First-principles data

* Cd2SnS3 (P-3m1): DFT-HSE06 calculated VBM–CBM gap 0.65 eV
* In2SnGeS4 (P2/m): PET-OMat-S (machine-learned potential) bulk elastic modulus 57 GPa
* Ru4FeAl3 (#123), uniaxially strained by -2.25% along [001], zero transverse strain: MS-PBEl near-Fermi-level density of states (DOS, window half-width ≈ 0.4 eV) 0.555 states/eV per atom, highest spin moment of any atom 2.292 μB
* monoclinic tetrathiafulvalene (C6H4S4), +1.5% biaxial strain parallel to (001), zero out-of-plane strain: r2SCANh calculated Eg (direct) 2.163 eV
* LuCuO3 (#57), applied [010]–[001] shear of +0.75%: DFT-r2SCAN onset of the high-absorption region (α ≥ 10/μm) 1.545 eV, optical reflectance for 589 nm light 36.65 %, real refractive index (589 nm) 2.712, Im(ñ) at 589 nm 1.829, real refractive index (193 nm) 1.949, Im(ñ) at 193 nm 0.454
* Zn4Sn3SiP8 (#5), under biaxial strain of -1.2% in the (001) plane: DFT-r2SCAN directionally averaged hole effective mass (harmonic mean) 0.254 m0, strain energy per atom 3.397 meV/atom, mean in-plane stress (negative in compression) -2.054 GPa
* Sn4HgSe2Te3 (#160): PET-OMAD-S (machine-learned potential) elastic constant C11 56.40 GPa, elastic constant C12 45.58 GPa, elastic constant C13 40.35 GPa, elastic constant C33 59.15 GPa, elastic constant C44 -6.29 GPa
* Ga8Te5Se3 (Pm), Pm order with 19% unlike pairs: r2SCAN+D3(BJ) average volume per atom 28.2 Å3/atom
* WIr4 (#87): DFT-HSE06 (remark: doubtful: it includes the strain energy of another functional's geometry) heat of formation -0.21 eV atom⁻¹
* BaLuCuAlO5 (#99): DFT (LDA) heat of formation -2.86 eV atom⁻¹
* Ru3Ga2B2 (#65), lattice fixed to that of Ru3Al2B2: DFT-PBEsol bulk elastic modulus 265 GPa
* ScBi2Se4 (R-3m): DFT (LDA) heat of formation -0.72 eV atom⁻¹
* SrCr2O5 (#11), lattice fixed to that of SrV2O5: DFT-PBEsol near-Fermi-level density of states (DOS, window half-width ≈ 0.4 eV) 0.424 states/eV per atom, spin polarization near the Fermi level 16.26 %, modulus of rigidity (Hill average) 38.35 GPa, Young's modulus (Voigt–Reuss–Hill average) 96.56 GPa, highest spin moment of any atom 1.649 μB, Poisson's ratio from the Hill-averaged bulk and shear moduli 0.259
* Bi2LaInO6 (#146): r2SCAN+rVV10 CBM effective mass 0.85 m0
* Y2Co5As2 (P4/mmm), on the lattice of Y2Co5P2: PBEsol+SOC net spin moment 0.07 Bohr magnetons per atom
* AgGa3AsPSe2 (#3), P2-type ordering: DFT-r2SCAN CBM effective mass 0.09 m0